Simulation summary

We ran HSE06 on rhombohedral Cl4KRb2Tl in #160 and found that its computed least direct gap is 5.66 eV. We ran r²SCAN, of the electrons alone, at long wavelengths on orthorhombic CsHf2LiS5 in #63 and found that its birefringence is 0.591 and its refractive index is 2.343.